When the B(Si)–Cᵢ center in 4H-silicon carbide (4H structure, net charge -1, Cs-symmetric geometry) is calculated with PBEsol at r2SCAN's lattice, the shortest B–C bond length at the defect is 1.490 Å.

We ran PBE0-D3(BJ) on gaseous Mo(C4H6)(CO)4 (C4H6: butadiene) and found that its shortest center-to-ligand Mo-C distance is 1.988 Å, its maximum centre–ligand Mo–C bond distance is 2.425 Å, its IAO charge on the central Mo is 0.39 e and its QTAIM charge on the central Mo is 1.30 e.

When an In atom (bonded to 6 O; 3.94 Å from the defect) at an O vacancy (charge +2; the missing O was bonded to 1 In, 1 Ga and 2 Zn; nearest metals In at 2.2 Å, Ga at 2.4 Å, Zn at 2.4 Å, Zn at 2.5 Å and In at 3.6 Å) in amorphous InGaZnO₄ generated with a cooling rate of 270 K/ps is calculated with LAK on r2SCAN geometries (remark: such values missed their lab check, which had only other elements; a learned potential made the glass), the C_Q (e²qQ/h) of ¹¹⁵In is 255 MHz.

We ran transition-state theory on optB88-vdW//r2SCAN+rVV10 on (cyclopentadienyl)tris(dimethylamido)hafnium adsorbed on non-crystalline HfO₂ with 6.7 surface OH groups per square nanometer (1.19 nm² periodic slab model) (remark: not checked against measurements; includes a rearrangement of the surface; one patch of a glass that a learned potential made) and found that its activation energy for molecular desorption from the Arrhenius equation at 250 °C is 1.66 eV, its lg(k_des/s⁻¹), molecular desorption, T = 150 °C is 3.8, its lg(k_des/s⁻¹), molecular desorption, T = 250 °C is 7.6, its lg(k_des/s⁻¹), molecular desorption, T = 350 °C is 10.1 and its lg(k_des/s⁻¹), molecular desorption, T = 450 °C is 12.0.

When H₂O/TaC(100), clean surface (not dissociated, surface concentration 0.78E14 cm-2) is calculated with r2SCAN+rVV10, the min. d(O–Ta), adsorbate O to surface Ta is 2.34 Å and the largest O-H bond length change, adsorbed minus free molecule is 0.008 Å.

We ran RPBE-D3//r2SCAN+rVV10 on benzaldehyde adsorbed on dried amorphous SiO2, with strained, exposed Si and 1.4 free OH per nm² (coverage 0.69 per nm², reacted: its O on 1 Si, 1 of its C on 1 O, inserted into a surface bond, and in the surface 1 Si-O bond opened) (remark: the same calculation in r2SCAN+rVV10 missed its lab check; one small patch, and a learned potential made the glass; the surface is metastable, as it has a lower form; other products may be lower) and found that its reactive chemisorption energy, gas-phase reference (negative = exothermic) is -1.59 eV.

When the MoOCl₃···CH₃OH precursor complex on the gas-phase protolysis pathway to MoO(CH₃O)Cl₂ + HCl (2S+1 = 2) is calculated with PW6B95-D3(BJ)//ωB97X-D3(BJ) (remark: not checked against measurements), the enthalpy change from the free reactants at 298 K is -92.8 kJ/mol.

We ran r2SCAN+rVV10 on aniline adsorbed on clean iridium (111) surface (1.02 nm² periodic slab model) and found that its difference in cell dipole moment, after minus before adsorption (positive if its positive end points outward) is 1.00 e Å, its work function change upon adsorption is -1.78 eV, its zero-point energy (ZPE) contribution to the adsorption energy is 0.02 eV and its harmonic ΔS of adsorption at 250 °C and 1 bar is -237 J/(mol K).

We ran RPBE ΔSCF on r2SCAN+rVV10 geometries on a surface Pt atom (bonded to 12 Pt; 3.5 Å below the surface's top heavy atom; one of 16 alike) of Pt(111) with a quarter monolayer of O adsorbed at fcc hollows in a (2×2) pattern and found that its Pt 4f7/2 core-level binding energy relative to EF (calibrated against one experimental peak) is 70.99 eV and its Pt 4f7/2 CLS relative to the substrate component is -0.07 eV.

We ran DFT-r2SCAN on a Ga atom (bonded to 6 O; 3.52 Å from the defect) at interstitial H (charge -1; as H on metal; nearest metals Ga at 1.6 Å, In at 2.5 Å, Ga at 3.0 Å, Ga at 3.2 Å and Ga at 3.5 Å) in amorphous indium-gallium oxide (1:5 In:Ga) (remark: such values missed their lab check; a learned potential made the glass; usually not the lowest form at this charge) and found that its ⁷¹Ga quadrupolar coupling constant C_Q is -12.7 MHz and its ηQ is 0.80.

We ran DFT-r2SCAN on an In atom (bonded to 6 O; 3.09 Å from the defect) at an O vacancy holding two H (charge +2; as one H on metal and a hydroxyl; the missing O was bonded to 4 In; nearest metals In at 2.1 Å, In at 2.2 Å, In at 2.3 Å, In at 2.6 Å and In at 3.6 Å) in amorphous indium-gallium oxide (2:1 In:Ga) (remark: such values missed their lab check, which had only other elements; a learned potential made the glass) and found that its C_Q (e²qQ/h) of ¹¹⁵In is -164 MHz and its ηQ is 0.38.

We ran HISS on the point defect Ge(N) in β-silicon nitride (N site, CN = 3 (Si), d_avg = 1.74 Å, M = 1 μB (q = -2), 0 μB (q = -3)) (remark: it has rearranged away from the named sites; one charge is never the lowest (negative U)) and found that its offset ΔQ of the potential energy curve minima for charge states -2 and -3 is 2.06 amu^½ Å and its maximum atomic displacement between charge states -2 and -3 is 0.19 Å.

When the gas-phase reaction NH3 + SiF(OSiH3)3 → HF + Si(NH2)(OSiH3)3 (second reactant: a molecular model of a fluoride; surface modeled: silica) is calculated with transition-state theory with Eckart tunneling on CCSD(T)//ωB97X-D3(BJ) (remark: not checked against measurements), the log10(k∞/cm³ molecule⁻¹ s⁻¹) at 100 °C is -29.4, the log10(k∞/cm³ molecule⁻¹ s⁻¹) at 200 °C is -26.2, the log10(k∞/cm³ molecule⁻¹ s⁻¹) at 300 °C is -24.0 and the log10(k∞/cm³ molecule⁻¹ s⁻¹) at 400 °C is -22.4.

We ran LAK on r2SCAN geometries on an O atom (bonded to 3 In and 1 Ga; 3.33 Å from the defect) at interstitial H (charge +1; as a hydroxyl; nearest metals Ga at 2.5 Å, In at 2.6 Å, In at 2.6 Å, Zn at 2.8 Å and In at 2.9 Å) in amorphous oxide with a metal composition of In:Ga:Zn = 2:1:1 (remark: such values missed their lab check; a learned potential made the glass; the sign means little, as η is near 1) and found that its ¹⁷O quadrupole coupling constant (C_Q) is 2.02 MHz.

When the PF₃⁺ + Ru(CO) + 2e⁻ fragmentation channel of gas-phase Ru(CO)(PF₃) under electron impact is calculated with r2SCAN-D4//ωB97X-D3(BJ) (remark: not checked against measurements; a ground state's spin is unsure), the thermodynamic threshold energy at 0 K is 12.86 eV.

When Al(N(CH₃)₂)F on the Al-terminated RuAl(100) surface is calculated with RPBE//rev-vdW-DF2 (remark: the same calculation in rev-vdW-DF2 missed its lab check), the formation energy referenced to solid Al and gas-phase CH₄, NH₃, HF and H₂ is 0.19 eV.

When wurtzite Al0.83Sc0.17N with Gd on 8.33% of the cation sites (stress-free, one quasi-random Al36Sc8Gd4N48 cell, uniform polarization reversal through the layered hexagonal structure) is calculated with r2SCAN+rVV10 (remark: not checked against measurements), the activation barrier for ferroelectric switching is 170.8 meV per formula unit and the energy of the switched state relative to the initial state, with the dopant sites unchanged is 4.0 meV per formula unit.

We ran r2SCAN with a full core hole on an O atom (neighbours Ga at 1.90 Å (which has 4 O), In at 2.24 Å (5 O), In at 2.24 Å (6 O), In at 2.30 Å (6 O)) in amorphous indium-gallium oxide (3:1 In:Ga) (non-defective cell, melt-quench realization 2, spectrum broadened by 1 eV, photon energies calibrated using the experimental ZnO peak) (remark: not checked against measurements; a learned potential made the glass) and found that its X-ray absorption cross-section σ at O K-edge peak 1 of 2 is 1.42 Mb and its O K-edge absorption cross section at the 2nd of 2 peaks is 0.74 Mb.

We ran r2SCAN+rVV10//rev-vdW-DF2 on the reaction AlCpCl* → Al(Cp)* + Cl* on Al/Ir-terminated IrAl(110) (remark: this method puts whole depositions too far uphill) and found that its reaction energy for separately adsorbed reactants and products is 0.93 eV.

We ran r2SCAN+rVV10 on rescaled rev-vdW-DF2 geometries on Ni in place of one Al atom 2.1 Å below the Al/Co-terminated CoAl(110) surface (remark: the same calculation in rev-vdW-DF2 missed its lab check on pure metals; the slab may have a lower magnetic state; magnetic, but relaxed without spin) and found that its substitution energy E_sub (Ni from FM bulk Ni, Al to bulk Al) is 1.97 eV and its segregation energy relative to the equivalent site 4.1 Å below the surface (negative if this site is favored) is -0.11 eV.

We ran rev-vdW-DF2 on the elementary step *TiI₄ → *TiI₃ + *I on the Si/Ti-terminated (131) facet of TiSi₂ (C54 structure, a < b < c) (remark: this method missed its lab check; the saddle has no imaginary mode on a rigid slab; it probably has a faster way to split) and found that its activation energy (Ea) relative to the adsorbed reactant state is 0.04 eV and its transition-state level on the energy profile, with the gas-phase reactant as zero is -4.02 eV.

When one additional F atom incorporated in an amorphous TiSi matrix (in one cell, at the highest saddle of the easiest endless path, with nearby atoms Si 1.93, Ti 2.13, Ti 2.37, Ti 2.54 Å away, without zero-point energy) is calculated with DFT-r2SCAN (remark: not checked against measurements; a site's energy may be too low, if the glass itself settled; a most stable site has a host atom moved to another place, and a lower one may have been missed; for H in metallic glasses such barriers are mostly above the measured ones; a learned potential made the glass), the diffusion barrier is 2.01 eV.

When interstitial-type H defect near the boundary of non-crystalline HfO₂ on non-crystalline SiO₂ (2.5 Å inside a-SiO₂ from interface 2, coordinated by 1 O (q = +1) or 1 Si (q = -1)) is calculated with HISS (remark: one site in one model; a metastable level in HSE06; includes a wider rearrangement of the stack; the H stays a proton, with its electrons on the stack's own atoms; the same calculation in HSE06 missed its lab check), the +1/0 CTL referenced to the VBM of amorphous HfO₂ is 5.57 eV.

We ran PBE0-D3(BJ)//ωB97X-D3(BJ) on gaseous MoCl2(PMe3)⁻ (sextet, anion of: dichloro(trimethylphosphine)molybdenum) (remark: a ground state's spin is unsure) and found that its electronic energy gap (quartet minus sextet) is 0.03 eV.